{"formula": "O2 interstitial in amorphous In-Ga oxide with a cation ratio of In:Ga = 1:5", "case": "at a site beside a void where it rests at charge 0 as a triplet O2 molecule, with O bonded to In at 2.55 Å, and O bonded to no metal", "xc": "HSE06 (relaxed in HSE06)", "remark": "a learned potential made the glass; not checked against measurements, and a related check on crystals missed; one site in one model; includes a lasting rearrangement of the glass", "(0/-2) charge transition level below the CBM [eV]": 1.00, "(0/-1) charge transition level below the CBM [eV]": 1.20}
{"formula": "Si0.5Ge0.5(100)-(2×1), with one Cl on each dimer atom", "case": "etch step (*Si)GeCl3 + Cl(g) → *Si• + GeCl4(g) (Cl• breaking the last Ge-Si back bond, from the Ge side; once the site has reacted with 2 Cl2), at a site where one Ge atom starts bonded to Cl at 2.17, Cl at 2.17, Cl at 2.17, Si at 2.52 Å, 1.22 nm² cell", "xc": "HSE06-D3(BJ)//r²SCAN+rVV10 with a ωB97M-V cluster correction", "remark": "not checked against measurements; includes the strain of a crowded layer; one random arrangement of the alloy; without the halogen atom's spin-orbit coupling", "adsorption energy of the unreacted molecule (negative = exothermic) [eV]": -0.20}
{"formula": "sphalerite-structure AlN:(Li,Ta) with 12.5 at.% Li and 12.5 at.% Ta relative to all cations", "case": "stress-free, one quasi-random Al36Li6Ta6N48 cell", "xc": "GGA-PBEsol", "remark": "not checked against measurements", "total energy relative to the wurtzite structure [meV per formula unit]": -7.2}
{"formula": "gaseous Hf(OMe)3(OSiMe3)", "case": "name: trimethoxo(trimethylsiloxo)hafnium", "xc": "PBE0-D3(BJ)//ωB97X-D3(BJ)", "remark": "not checked against measurements; the ion is at best metastable", "adiabatic electron affinity [eV]": -0.60, "vertical detachment energy of the anion [eV]": 1.26}